Computed values

Within r2SCAN ΔSCF on r2SCAN+rVV10 geometries, a Cl atom (bonded to Zr of the surface; accepting an H bond from O) of reacted Si(nPr)Cl3 (split into C3H7Cl2Si (on O and Zr) and Cl (on Zr)) on ZrO2(-111) (monoclinic, hydroxylated, bridging OH at 4.5 nm⁻²) (coverage 0.75 per nm²) (remark: not checked against measurements; other products may be lower) is found to have a core-level Cl 2p3/2 binding-energy shift (relative to Cl bonded to Si in gaseous Si(nPr)Cl3) of -3.84 eV, an initial-state part of the Cl 2p3/2 shift (relative to Cl bonded to Si in gaseous Si(nPr)Cl3) of -2.33 eV and a final-state (screening) part of the Cl 2p3/2 shift (relative to Cl bonded to Si in gaseous Si(nPr)Cl3) of -1.51 eV.
Within PBEsol ΔSCF on r2SCAN+rVV10 geometries, a Cl atom (bonded to Ga of the surface) of reacted SiHCl3 (split into Cl2HSi (on O and Zn) and Cl (on Ga)) on clean a-InGaZnO4 slab (coverage 0.86 per nm²) (remark: not checked against measurements; one small patch, and a learned potential made the glass; other products may be lower) is found to have a core-level Cl 2p3/2 binding-energy shift (relative to Cl bonded to Si in gaseous SiHCl3) of -1.89 eV.
Within PBEsol ΔSCF on r2SCAN+rVV10 geometries, a Cl atom (bonded to Si of the surface) of the adsorbed product of the step MoO2Cl2 → MoO2Cl* + Cl* on bare Si(100) in the p(2×2) buckled-dimer reconstruction (coverage 0.85 per nm²) (remark: not checked against measurements; the product may have lower forms; less sure, as electrons probably drifted into a level that the hole pulls down) is found to have a core-level Cl 2p3/2 binding-energy shift (relative to Cl bonded to Mo in gaseous MoO2Cl2) of -2.58 eV.
Within RPBE ΔSCF on r2SCAN+rVV10 geometries, a Cl atom (bonded to 3 Mo of the surface; one of 4 alike) of reacted WCl5 (split into ClW (on Mo) and 4 × Cl (on Mo)) on clean Mo(110) (coverage 0.89 per nm²) (remark: not checked against measurements; other products may be lower) is found to have a core-level Cl 2p3/2 binding-energy shift (relative to Cl bonded to H in gaseous HCl, after adding the adsorbate-free surface's work function) of -3.55 eV.
A Cl atom (bonded to Al, and to Mg of the surface) of intact adsorbed AlMe2Cl on pristine MgO (100) facet (coverage 0.71 per nm²) was studied in HSE06 ΔSCF on r2SCAN+rVV10 geometries (remark: not checked against measurements), where its core-level Cl 2p3/2 binding-energy shift (relative to Cl bonded to Al in gaseous AlMe2Cl) equals -2.06 eV.
A Cl atom (bonded to Hf; one of 2 alike) of intact adsorbed HfCl4 on (-111)-oriented monoclinic HfO2 after surface hydroxylation (2.3 × 10¹⁴ terminal and 2.3 × 10¹⁴ bridging OH groups/cm²) (coverage 0.76 per nm²) was studied in r2SCAN ΔSCF on r2SCAN+rVV10 geometries (remark: not checked against measurements; partly dissociated, with a bond stretched by over 18%; at best metastable, as a reacted form is lower; a bond of the surface opens), where its core-level Cl 2p3/2 binding-energy shift (relative to Cl bonded to Hf in gaseous HfCl4) equals -2.94 eV, its initial-state part of the Cl 2p3/2 shift (relative to Cl bonded to Hf in gaseous HfCl4) equals -1.86 eV and its final-state (screening) part of the Cl 2p3/2 shift (relative to Cl bonded to Hf in gaseous HfCl4) equals -1.08 eV.
Within RPBE ΔSCF on r2SCAN+rVV10 geometries, a Cl atom (in ClH2Si; bonded to Si, and to Al of the surface) of reacted SiH2Cl2 (split into ClH2Si (on Al) and Cl (on Al)) on bare Al(111) (coverage 0.91 per nm²) (remark: not checked against measurements; other products may be lower) is found to have a core-level Cl 2p3/2 binding-energy shift (relative to Cl bonded to Si in gaseous SiH2Cl2, after adding the adsorbate-free surface's work function) of -3.06 eV.
Within r2SCAN ΔSCF on r2SCAN+rVV10 geometries, a Cl atom (bonded to In) of intact adsorbed InCl3 on bare CoSi2(111), ending in a Si-Co-Si trilayer (coverage 0.91 per nm²) (remark: not checked against measurements; at best metastable, as a reacted form is lower; a charge-transfer final state, so the main line may lie higher) is found to have a core-level Cl 2p3/2 binding-energy shift (relative to Cl bonded to In in gaseous InCl3, after adding the adsorbate-free surface's work function) of -2.40 eV and a final-state (screening) part of the Cl 2p3/2 shift (relative to Cl bonded to In in gaseous InCl3, after adding the adsorbate-free surface's work function) of -1.87 eV.
Within r2SCAN ΔSCF on r2SCAN+rVV10 geometries, a Cl atom (bonded to Ge of the surface) of reacted SOCl2 (split into ClOS (on Si) and Cl (on Ge)) on Si0.5Ge0.5(100)-(2×1):H with one H per dimer atom (coverage 0.82 per nm²) (remark: not checked against measurements; one random arrangement of the alloy; other products may be lower) is found to have a core-level Cl 2p3/2 binding-energy shift (relative to Cl bonded to S in gaseous SOCl2) of -3.11 eV, an initial-state part of the Cl 2p3/2 shift (relative to Cl bonded to S in gaseous SOCl2) of -1.30 eV and a final-state (screening) part of the Cl 2p3/2 shift (relative to Cl bonded to S in gaseous SOCl2) of -1.81 eV.
Within PBEsol ΔSCF on r2SCAN+rVV10 geometries, a Cl atom (in ClH2OSi; bonded to Si) of the adsorbed product of the step O-SiHCl2* + H2O → O-SiHCl(OH)* + HCl (earlier: SiHCl3 binds at O-H and loses Cl as HCl) on (101) surface of α-cristobalite SiO2 with a single-silanol density of 4.9 nm⁻² (coverage 0.61 per nm²) (remark: not checked against measurements; the product may have lower forms) is found to have a core-level Cl 2p3/2 binding-energy shift (relative to Cl bonded to Si in gaseous SiHCl3) of -0.84 eV.
A Cl atom (bonded to Ir of the surface; accepting an H bond from O) of reacted SiHCl3 (split into Cl2Si (on Ir and O), H (on O) and Cl (on Ir)) on 0.25 ML O(fcc)/Ir(111)-(2×2) (coverage 0.98 per nm²) was studied in PBEsol ΔSCF on r2SCAN+rVV10 geometries (remark: not checked against measurements; other products may be lower), where its core-level Cl 2p3/2 binding-energy shift (relative to Cl bonded to Si in gaseous SiHCl3, after adding the adsorbate-free surface's work function) equals -3.37 eV.
Within RPBE ΔSCF on r2SCAN+rVV10 geometries, a Cl atom (in Cl4W; bonded to W, and to Ru of the surface; one of 3 alike) of the adsorbed product of the step WCl5 → WCl4* + Cl* on bare Ru(0001) (coverage 0.99 per nm²) (remark: not checked against measurements; the product may have lower forms) is found to have a core-level Cl 2p3/2 binding-energy shift (relative to Cl bonded to H in gaseous HCl, after adding the adsorbate-free surface's work function) of -3.61 eV.
A Cl atom (bonded to Al of the surface) of reacted GeCl4 (split into Cl3Ge (on Al and O) and Cl (on Al)) on bare α-Al2O3(0001) (coverage 0.73 per nm²) was studied in PBEsol ΔSCF on r2SCAN+rVV10 geometries (remark: not checked against measurements; other products may be lower), where its core-level Cl 2p3/2 binding-energy shift (relative to Cl bonded to Ge in gaseous GeCl4) equals -3.56 eV.
Within PBEsol ΔSCF on r2SCAN+rVV10 geometries, a Cl atom (in Cl4Mo; bonded to Mo, and to W of the surface; one of 2 alike) of the adsorbed product of the step MoCl5 → MoCl4* + Cl* on clean W(110) (coverage 0.88 per nm²) (remark: not checked against measurements; the product may have lower forms) is found to have a core-level Cl 2p3/2 binding-energy shift (relative to Cl bonded to H in gaseous HCl, after adding the adsorbate-free surface's work function) of -3.48 eV.
Within PBEsol ΔSCF on r2SCAN+rVV10 geometries, a Cl atom (bonded to Mo, and to Al of the surface; Cl-Mo 2.46 Å, Cl-surface Al 2.31 Å; one of 2 alike) of intact adsorbed MoOCl4 on pristine NiAl (110) facet (coverage 1.08 per nm²) (remark: not checked against measurements; may be in another magnetic state; at best metastable, as a reacted form is lower) is found to have a core-level Cl 2p3/2 binding-energy shift (relative to Cl bonded to Mo in gaseous MoOCl4, after adding the adsorbate-free surface's work function) of -2.24 eV.
A Cl atom (bonded to Si; accepting an H bond from N; Cl-Si 2.08 Å; one of 2 alike) of intact adsorbed SiHCl3 on amorphous Si3N4 with areal densities of 4.3 × 10¹⁴ NH2/cm² and 4.3 × 10¹⁴ NH/cm² (coverage 0.86 per nm²) was studied in PBEsol ΔSCF on r2SCAN+rVV10 geometries (remark: not checked against measurements; one small patch, and a learned potential made the glass; the surface is metastable, as it has a lower form), where its core-level Cl 2p3/2 binding-energy shift (relative to Cl bonded to Si in gaseous SiHCl3) equals -2.66 eV.